Calculated properties

| Formula | Space group | Case | Theory | Remark | Isotropic ⁸⁹Y hyperfine coupling a [MHz] | Axial ⁸⁹Y hyperfine coupling b (A∥ = a + 2b) [MHz] |
|---|---|---|---|---|---|---|
| cubic Y2O3 | Ia-3 | Al on Y's site next to interstitial H, charge 0, spin 1/2, on the Y site with 6 O at a mean 2.28 Å, about C1 symmetry, nucleus: Y with 6 O at 2.20 to 2.46 Å, 3.97 Å from the atom with the most spin | DD-PBE0 on HSE06 geometries | this charge is never the stable one; the isotropic part lacks core polarization | -16.8 | -2.39 |